Calculated properties

crystal, case, functional, remark, site-averaged initial-state O 1s CLBE shift relative to the same sites without the defect [eV]
low-density non-crystalline InGaZnO₄ (mass density 5.24 g/cm³), "11 O atoms (those within 4 Å of the defect) at interstitial H (charge -1; as H on metal; nearest metals Ga at 1.6 Å, In at 2.0 Å, Ga at 2.9 Å, Ga at 3.1 Å and Ga at 3.1 Å)", DFT-r2SCAN, "not checked against measurements; a learned potential made the glass; usually not the lowest form at this charge; without the cell's charged background, about 0.2 eV higher per unit of positive charge", -0.25